Calculated properties

According to rVV10, WTiSe3Te (P3m1, trigonal) ((0001)-plane biaxial strain: -4.5%) (remark: without LO-TO splitting) has a maximum zone-center phonon frequency (no LO-TO splitting) of 330 1/cm.